DFT results

Calculations on aluminum gallium phosphide (AlGaP₂) in P-4m2 with HSEsol (remark: doubtful: it includes the strain energy of another functional's geometry) yield a ΔH_mix relative to GaP (F-43m) and AlP (F-43m) of 3.303 meV/atom.
Calculations on aluminum gallium phosphide (Al₃GaP₄) in P-43m with PET-MAD-S 1.6+D3(BJ) (machine-learned potential) yield a ΔH_mix relative to GaP (F-43m) and AlP (F-43m) of 0.696 meV/atom.
With PET-MAD-S 1.6+D3(BJ) (machine-learned potential), we obtain for aluminum gallium phosphide (AlGa₃P₄) in P-43m a ΔH_mix relative to GaP (F-43m) and AlP (F-43m) of 1.577 meV/atom.